[PET-MAD-S 1.6 (machine-learned potential)] Ni2AuSn (Cmcm), +2.4% biaxial strain in the (001) plane: volume = 14.8 Å³/atom
[PET-OMat-S (machine-learned potential)] Cd3ZnTe2Se2 (#6), (001) in-plane biaxial strain of -0.75%: volume = 31.1 Å³/atom